Computed values

Q: What does DFT (PBE) give for neutral aluminum on the copper site in Cu$_{2}$Al$_{3}$ (P-3m1) (30-atom cell)?
A: The DOS within ~0.4 eV of E$_{F}$ is 0.321 states/eV per atom.

Q: What does DFT (PBEsol) give for Zr substituting for Ta in YTaW4 (F-43m) (1 in 4)?
A: The DOS within ~0.4 eV of E$_{F}$ is 0.542 states/eV per atom.

Q: What does r2SCAN meta-GGA give for Tc$_{3}$Ni (Pm-3m)?
A: The DOS within ~0.4 eV of E$_{F}$ is 0.829 states/eV per atom and the ΔH$_{mix}$ from the Fm-3m end members Tc and Ni is -52.48 meV per atom.

Q: What does DFT (PBEsol) give for Cd$_{3}$S$_{2}$Se (P-3m1)?
A: The DOS within ~0.4 eV of E$_{F}$ is 0.228 states/eV per atom.